Simulation summary

Within r2SCAN+D3(BJ), a 2D form of GaSF [P3m1] (1-layer) (remark: doubtful) is found to have an E_vac − E_VBM of 7.37 eV. Within HSE06, the (110) face of tin(IV) sulfide (SnS2) [I-42d] (t_film = 8.1 Å) is found to have an E_vac − E_VBM of 7.33 eV. In experiments on SnS2 (P-3m1), the ionisation energy is 6.44 eV (single crystal, 300 K, slight surface contamination, possible band bending, XPS). A sheet of InGaSeTe [P63mc] (1 layer) was studied in rVV10 (remark: doubtful), where its E_vac − E_VBM equals 5.96 eV. The (11-20) surface of Cs2KI3 [P-3m1] (10.5 Å film) was studied in PBEsol, where its E_vac − E_VBM equals 5.27 eV. The (010) face of Pb4SnS5 [C2/m] (t_film = 8.3 Å) was studied in HSE06, where its E_vac − E_VBM equals 4.81 eV. Within SCAN, the (100) face of Fr2AsOF5 [I4mm] (t_film = 6.4 Å) is found to have an E_vac − E_VBM of 5.95 eV. Within HSE06, the (010) face of Ba2HgAsSb [P21/m] (t_film = 9.4 Å) is found to have an E_vac − E_VBM of 4.13 eV. A 2D form of uranyl difluoride (UO2F2) [R-3m] (4 ML) was studied in TASK, where its E_vac − E_VBM equals 9.19 eV.